Simulation summary

[LC-ωPBE-D3(BJ)/SMD//B3LYP-D4 with no outer waters] the aqueous conversion of [Hf(C6H5O)(OH)3(H2O)2] (distorted octahedral, singlet, ligand bound by 1 phenolic O) to [Hf(C6H5O)(OH)3(H2O)] (trigonal bipyramidal, singlet, ligand bound by 1 phenolic O), balanced by liquid water; ligand, in any protonation state: phenolate (remark: not checked against measurements): standard Gibbs energy difference (products − reactants) at 25 °C = 17.4 kJ mol⁻¹
[r2SCAN] Zn on Hf's site near the interface of amorphous HfO2 on amorphous InGa3Zn2O8, 2.5 Å into the amorphous HfO2 from interface 2, at a site bonded to 6 O, Fermi level at the VBM of amorphous InGa3Zn2O8, against hcp Zn and hcp Hf (remark: one site in one model; not checked against measurements): E^f (q = -2) = 9.93 eV
[rev-vdW-DF2] bare (110) surface of RuAl, ordered monolayer of the carboxylic acid C13H26O2 (R-COOH → RCOO* + ½ H2, R = dodecyl), 5.32 molecules per nm², 2 per cell (remark: not checked against measurements; r2SCAN+rVV10's magnetism here may be an artefact): grafting energy per molecule from the vapour onto the ungrafted surface (favourable when negative) = -2.30 eV, grafting energy per unit area from the vapour onto the ungrafted surface (negative = favourable) = -12.2 eV/nm², work function of the bare surface = 4.94 eV
[r²SCAN+rVV10 with HSE06 band edges] α-Bi2Se3, Ir at the Bi position, using elemental reference phases for the atomic chemical potentials (remark: not checked against measurements): defect formation energy with E_F halfway between the VBM and CBM = 1.25 eV, defect charge state q (E_F at midgap) = 0.00 e
[r2SCAN] α-quartz SiO2 in P3221, vacancy of O next to a vacancy of O, net spin 1 μB at charge +1 and 0 μB at charge 0, in a metastable form at charge 0 (remark: one charge is never the lowest (negative U); such values missed their lab check): Franck–Condon relaxation energy in charge state +1 after a vertical transition from charge state 0 = 1.27 eV, S_HR in charge state +1, from the geometry of charge state 0 = 29, ħΩ (charge +1, +1/0 configuration coordinate) = 36 meV, Franck–Condon relaxation energy in charge state 0 after a vertical transition from charge state +1 = 1.26 eV, S_HR in charge state 0, from the geometry of charge state +1 = 26, ħΩ (charge 0, +1/0 configuration coordinate) = 41 meV
[r2SCAN] magnesium oxide, native O interstitial (O_i), charge -2, Td symmetry: mean separation of the defect's oxygen atom from 4 neighbouring magnesium atoms = 1.832 Å, total spin magnetic moment = 0 μ_B
[RPBE on rescaled r²SCAN geometries] ruthenium monosilicide in Pm-3m, unsupported 2.27-nm-thick nanosheet with (110) faces, made, 11 atomic layers (remark: this method missed its lab check on elements' work functions): work function Φ = 4.80 eV
[HSE06] bixbyite In2O3 in Ia-3, N on O's site next to Ti on In's site, charge +1, spin 1/2, on the In site with 6 O at a mean 2.19 Å, about C1 symmetry, nucleus: O with 4 In at 2.14 to 2.23 Å, 2.87 Å from the atom with the most spin (remark: this charge is never the stable one): isotropic hyperfine parameter a for ¹⁷O = -7.38 MHz, anisotropic ¹⁷O hyperfine coupling constant b (A∥ = a + 2b) = -5.04 MHz, quadrupolar coupling constant χ of oxygen-17 = 1.28 MHz, quadrupole asymmetry parameter = 0.32, N↑ − N↓ in the atom's Voronoi cell = 0.027 electrons, s-projected spin magnetization within the atom's PAW sphere = 0.001 electrons
[r2SCAN] amorphous In-Ga oxide (In:Ga = 1:1), O atom (bonded to 1 In and 2 Ga; 2.50 Å from the defect) at interstitial H (charge -1; as a hydroxyl; nearest metals Ga at 2.3 Å, Ga at 2.5 Å, In at 2.6 Å, Ga at 2.6 Å and In at 2.9 Å) (remark: not checked against measurements; a learned potential made the glass; metals trap two of the electrons, and in HSE06 such forms are almost never as stable as charge +1; includes a lasting rearrangement of the glass; without the cell's charged background, about 0.2 eV higher per unit of positive charge; with the core hole its sign may differ): O 1s XPS binding energy shift (initial-state approximation) referenced to the mean of all O sites in the defect-free film = -0.09 eV, change in the atom's initial-state O 1s binding energy on introducing the defect = -0.24 eV
[HSE06 ΔSCF on r²SCAN+rVV10 geometries] a-HfO2 (6.7 OH/nm²), surface Hf atom (bonded to 6 O, and to O of the adsorbate; 3.0 Å below the adsorbate-free surface's top heavy atom) beside the adsorbed product of the step O-H* + Ti(OiPr)4 → O-Ti(OiPr)3* + iPrOH, coverage 0.84 per nm² (remark: its lab check passed, but had no case like this; one small patch, and a learned potential made the glass; the product may have lower forms; less sure for a transition metal in a compound): Hf 4f7/2 relative binding energy (substrate line set to zero) = 0.51 eV
[HSE06 on r²SCAN geometries] Si3Ge (P-4m2) with S on 2.08% of the Si sites (7.5×10²⁰ cm⁻³), ordered alloy, periodic array of neutral dopants, site beside 2 Si and 2 Ge, at the undoped r2SCAN lattice, site symmetry mm2, no spin-orbit coupling (remark: not checked against measurements; another form is close in energy, and other methods may prefer it; its carriers are neither clearly free nor bound): energy of the conduction valley at 0.33 along Γ→Z above the CBM, undoped host = 0.179 eV
[r2SCAN] indium phosphide in F-43m, In-site As in the core of the 90° In-core Shockley partial, Burgers vector 1/6⟨112⟩, line along ⟨110⟩, glide plane (111), core structure: glide set, with the double-period reconstruction, one defect per 16.7 Å of line: d_NN(As), bulk, q = +1 = 2.47 Å, Löwdin charge of As in the bulk, charge state +1 = 0.35 e, m_Hirshfeld(As) in the bulk, q = +1 = 0.09 μ_B